DFT results

crystal	space group	case	theory	remark	core-level Bi 4f binding-energy shift (relative to Bi on Si's site at charge +1) [eV]	initial-state part of the Bi 4f shift (relative to Bi on Si's site at charge +1) [eV]	final-state (screening) part of the Bi 4f shift (relative to Bi on Si's site at charge +1) [eV]
diamond cubic Si	Fd-3m	Bi on Si's site next to Se on Si's site, charge +1, atom: Bi with 3 Si at 2.63 Å and 1 Se at 3.21 Å, part of the defect	r2SCAN ΔSCF	such values missed their lab check, which had only other elements; one k-point can split like atoms by about 0.3 eV; the frozen core may make Bi's shifts too large	-0.77	-0.77	0.00